When orthorhombic KZr30Ge6Si2N10Te4 in #38 is calculated with r²SCAN, the magnetization M is 0.00 μB per atom.

We ran r²SCAN on trigonal K31Ga11Te12 in #143 and found that its V/N is 42.4 Å³ per atom.

When HfZr3O8 in P-1 is calculated with r²SCAN, the elongation of the equilibrium crystal habit is 1.06, the Wulff shape flatness is 1.11, the percentage area of the main crystallographic form in the equilibrium habit is 26 %, the mean surface energy of the equilibrium morphology is 1.30 J m-2, the formation energy ΔE_f for a 5 nm crystallite is -3.627 eV/atom and the sphericity of the Wulff shape is 0.88.

When the (101) surface of Cs2Ba4CuZn4Ge5Si24 in I-4 is calculated with r²SCAN, the surface energy σ is 0.84 J m-2.

When orthorhombic SrInBS4 in #23 is calculated with HSEsol, the ΔH_f is -1.07 eV/atom.

We ran r²SCAN on rhombohedral Be3N2 in #167 and found that its calculated density is 2.76 g/cm3, its E_hull (compound itself excluded from the hull) is 230 meV/atom and its cohesion energy is 5.18 eV/atom. When Be3N2 (α, cubic, Ia-3) is measured, the density is 2.71 g/cm³ (theoretical).

We ran r2SCAN+rVV10 on tetragonal RbSrMg2Sn2 in #129 and found that its ΔH_f is -0.48 eV/atom.

When tetragonal BaYGe in #139 is calculated with r²SCAN, the calculated density is 4.98 g/cm3, the E_hull (compound itself excluded from the hull) is 79 meV/atom, the cohesion energy is 4.02 eV/atom and the electronic density of states at the Fermi level N(E_F) is 0.29 per eV per atom.